Task: estimate the DFT (LDA) result for Ga2PBr in P-6m2, #187.
Answer: theoretical band gap 0.79 eV

Q: What does DFT-HSE06 give for SnSiO4 in P21/c, #14 (7.5 GPa)?
A: The theoretical band gap is 4.34 eV.

Q: What does HSE06@PBE give for Al2B2N3P in Pmm2, #25?
A: The theoretical band gap is 1.86 eV.

Q: What does DFT-r2SCAN give for cubic ReO3 (+2% [001] uniaxial strain, lateral dimensions fixed)?
A: The theoretical band gap is 0.00 eV.
As measured, unstrained ReO3 (Pm-3m) has a band gap of 0 eV (metallic, no gap).